HfO$_2$/SiO$_2$/Si(110), Hf atom (bonded to 6 O at 1.86 to 2.57 Å; 2.5 Å from the defect's centre; 2.2 Å into the amorphous HfO2 from the SiO2/HfO2 interface nearest the channel's lower face) at interstitial H (charge +1; 1.2 Å into the amorphous HfO2 from the SiO2/HfO2 interface nearest the channel's lower face) in a stack by r²SCAN ΔSCF on HSE06 geometries (remark: atoms' shifts narrowly missed their lab check; one small model of the interface; a final state kept from drawing electrons into an empty level; the frozen core made Hf's shifts 21% too large in test molecules) -> Hf 4f CLS vs. mean BE inside defect-free a-HfO$_2$ 0.15 eV
o-Hf$_{0.5}$Zr$_{0.5}$O$_2$(100) on a-SiO$_2$, Si atom (bonded to 4 O at 1.59 to 1.63 Å; 7.3 Å from the defect's centre; 0.6 Å into the amorphous SiO2 from the interface) at interstitial H (charge +1; 2.1 Å into the amorphous SiO2 from the interface) in a stack by HSE06 ΔSCF (remark: atoms' shifts narrowly missed their lab check; one small model of the interface; the alloy is an ordered stand-in; the frozen core made Si's shifts 12% too large in test molecules) -> ΔBE (Si 2p, same atom, with defect minus without) 0.08 eV